crystal, symmetry, case, theory, average nearest-neighbor distance [Å], d_min(Ag–first shell) [Å], distance from Ag to its farthest first-shell neighbor [Å]
MgAg2In, #225, "uniaxial ε_[111] = -4.5%, ε⊥ = 0", GGA-PBE, 2.792, 2.784, 2.922